[DFT (r2SCAN)] amorphous In-Ga-Zn oxide (In:Ga:Zn = 2:1:2), In atom (bonded to 6 O; 3.95 Å from the defect) at two interstitial H from a split H2 (charge 0; as one H on metal and a hydroxyl; the metals nearest to either H are Zn at 1.6 Å, In at 2.7 Å, In at 2.8 Å, Zn at 2.8 Å and In at 3.1 Å) (remark: not checked against measurements; a learned potential made the glass; with the core hole its sign may differ): initial-state In 1s binding-energy shift (relative to its element's mean in the defect-free film) = -0.45 eV, initial-state In 1s binding-energy shift (relative to the same atom without the defect) = 0.09 eV
[DFT (r2SCAN)] amorphous InGaZnO_x (In/Ga/Zn molar ratio 2/3/1), In atom (bonded to 5 O; 3.87 Å from the defect) at an O vacancy holding one H (charge -1; as H on metal; the missing O was bonded to 2 In, 1 Ga and 1 Zn; nearest metals In at 2.1 Å, Zn at 2.1 Å, Ga at 2.3 Å, In at 2.9 Å and Ga at 3.4 Å) (remark: not checked against measurements; a learned potential made the glass; it may ionize in a larger cell; metals trap two of the electrons, and in HSE06 such forms are almost never as stable as charge +1; without the cell's charged background, about 0.2 eV higher per unit of positive charge; with the core hole its sign may differ): initial-state In 1s binding-energy shift (relative to its element's mean in the defect-free film) = -0.11 eV, initial-state In 1s binding-energy shift (relative to the same atom without the defect) = 0.08 eV
[DFT (r2SCAN)] In2O3 in the amorphous phase, In atom (bonded to 5 O; to 6 O without the defect; 3.42 Å from the defect) at an O vacancy (charge +2; the missing O was bonded to 3 In; nearest metals In at 2.2 Å, In at 2.3 Å, In at 2.4 Å, In at 3.1 Å and In at 3.2 Å) (remark: not checked against measurements; a learned potential made the glass; without the cell's charged background, about 0.2 eV higher per unit of positive charge; with the core hole its sign may differ): initial-state In 1s binding-energy shift (relative to its element's mean in the defect-free film) = -0.02 eV, initial-state In 1s binding-energy shift (relative to the same atom without the defect) = 0.15 eV
[DFT (r2SCAN)] a-In-Zn-O (cation ratio In:Zn = 2:1), In atom (bonded to 5 O; to 6 O without the defect; 3.43 Å from the defect) at an O vacancy (charge 0; the missing O was bonded to 3 In; nearest metals In at 1.9 Å, In at 2.0 Å, In at 2.5 Å, Zn at 3.0 Å and Zn at 3.1 Å) (remark: not checked against measurements; a learned potential made the glass; with the core hole its sign may differ): initial-state In 1s binding-energy shift (relative to its element's mean in the defect-free film) = 0.43 eV, initial-state In 1s binding-energy shift (relative to the same atom without the defect) = 0.23 eV
[DFT (r2SCAN)] amorphous In-Ga oxide (In:Ga = 2:1), In atom (bonded to 6 O; 2.69 Å from the defect) at two interstitial H from a split H2 (charge 0; as one H on metal and a hydroxyl; the metals nearest to either H are In at 1.7 Å, Ga at 2.5 Å, In at 2.7 Å, In at 2.8 Å and In at 3.0 Å) (remark: not checked against measurements; a learned potential made the glass; with the core hole its sign may differ): initial-state In 1s binding-energy shift (relative to its element's mean in the defect-free film) = -0.10 eV, initial-state In 1s binding-energy shift (relative to the same atom without the defect) = 0.34 eV
[DFT (r2SCAN)] amorphous In-Ga oxide (In:Ga = 3:1), In atom (bonded to 6 O; 3.95 Å from the defect) at an O vacancy (charge 0; the missing O was bonded to 4 In; nearest metals In at 1.7 Å, In at 2.3 Å, In at 2.6 Å, In at 2.7 Å and Ga at 2.9 Å) (remark: not checked against measurements; a learned potential made the glass; it may ionize in a larger cell; with the core hole its sign may differ): initial-state In 1s binding-energy shift (relative to its element's mean in the defect-free film) = 0.06 eV, initial-state In 1s binding-energy shift (relative to the same atom without the defect) = 0.03 eV
[DFT (r2SCAN)] amorphous In-Ga-Zn oxide (In:Ga:Zn = 5:1:3), In atom (bonded to 6 O; 3.39 Å from the defect) at an O vacancy (charge +2; the missing O was bonded to 2 In and 2 Zn; nearest metals In at 2.1 Å, Zn at 2.2 Å, In at 2.6 Å, Zn at 2.8 Å and In at 3.4 Å) (remark: not checked against measurements; a learned potential made the glass; without the cell's charged background, about 0.2 eV higher per unit of positive charge; with the core hole its sign may differ): initial-state In 1s binding-energy shift (relative to its element's mean in the defect-free film) = 0.05 eV, initial-state In 1s binding-energy shift (relative to the same atom without the defect) = -0.19 eV
[DFT (r2SCAN)] amorphous InGaZnO_x (In/Ga/Zn molar ratio 4/1/1), In atom (with a share of the trapped electrons; neighbours O at 2.07, 2.10 and 2.19 Å; nearest metal In at 2.66 Å; 1.47 Å from the defect) at an O vacancy (charge 0; the missing O was bonded to 3 In; nearest metals In at 1.5 Å, In at 2.3 Å, In at 2.8 Å, In at 3.8 Å and In at 3.9 Å) (remark: not checked against measurements; a learned potential made the glass; includes a lasting rearrangement of the glass; with the core hole its sign may differ): initial-state In 1s binding-energy shift (relative to its element's mean in the defect-free film) = 0.41 eV, initial-state In 1s binding-energy shift (relative to the same atom without the defect) = 0.97 eV
[DFT (r2SCAN)] amorphous InGaZnO_x (In/Ga/Zn molar ratio 5/1/6), In atom (with a share of the trapped electrons; neighbours O at 2.17, 2.17, 2.18 and 2.48 Å; nearest metal Zn at 2.59 Å; 2.36 Å from the defect) at an O vacancy holding one H (charge -1; as H on metal; the missing O was bonded to 2 In and 2 Zn; nearest metals Zn at 2.0 Å, In at 2.0 Å, Zn at 2.2 Å, In at 2.4 Å and Zn at 3.1 Å) (remark: not checked against measurements; a learned potential made the glass; it may ionize in a larger cell; metals trap two of the electrons, and in HSE06 such forms are almost never as stable as charge +1; without the cell's charged background, about 0.2 eV higher per unit of positive charge; with the core hole its sign may differ): initial-state In 1s binding-energy shift (relative to its element's mean in the defect-free film) = 0.00 eV, initial-state In 1s binding-energy shift (relative to the same atom without the defect) = 0.00 eV
[DFT (r2SCAN)] amorphous In-Ga oxide (In:Ga = 1:2), In atom (neighbours O at 2.08, 2.10, 2.14, 2.17 and 2.34 Å; nearest metal Ga at 2.98 Å; 2.14 Å from the defect) at an O vacancy (charge +2; the missing O was bonded to 2 In and 1 Ga; nearest metals Ga at 2.0 Å, In at 2.1 Å, In at 2.5 Å, In at 3.0 Å and In at 3.2 Å) (remark: not checked against measurements; a learned potential made the glass; without the cell's charged background, about 0.2 eV higher per unit of positive charge; with the core hole its sign may differ): initial-state In 1s binding-energy shift (relative to its element's mean in the defect-free film) = 0.69 eV, initial-state In 1s binding-energy shift (relative to the same atom without the defect) = 0.69 eV
[DFT (r2SCAN)] amorphous InGaZnO_x (In/Ga/Zn molar ratio 1/2/1), In atom (bonded to 6 O; 2.63 Å from the defect) at interstitial H (charge -1; as a hydroxyl; nearest metals In at 2.6 Å, In at 2.6 Å, Ga at 2.7 Å, Ga at 2.8 Å and Ga at 3.0 Å) (remark: not checked against measurements; a learned potential made the glass; metals trap two of the electrons, and in HSE06 such forms are almost never as stable as charge +1; includes a lasting rearrangement of the glass; without the cell's charged background, about 0.2 eV higher per unit of positive charge; with the core hole its sign may differ): initial-state In 1s binding-energy shift (relative to its element's mean in the defect-free film) = -0.49 eV, initial-state In 1s binding-energy shift (relative to the same atom without the defect) = 0.16 eV
[DFT (r2SCAN)] a-In-Zn-O (cation ratio In:Zn = 5:1), In atom (bonded to 5 O; 3.45 Å from the defect) at an O vacancy holding two H (charge 0; as two H on metals; the missing O was bonded to 3 In; nearest metals In at 1.8 Å, In at 2.2 Å, In at 2.3 Å, In at 3.1 Å and In at 3.3 Å) (remark: not checked against measurements; a learned potential made the glass; includes a lasting rearrangement of the glass; with the core hole its sign may differ): initial-state In 1s binding-energy shift (relative to its element's mean in the defect-free film) = -0.11 eV, initial-state In 1s binding-energy shift (relative to the same atom without the defect) = 0.11 eV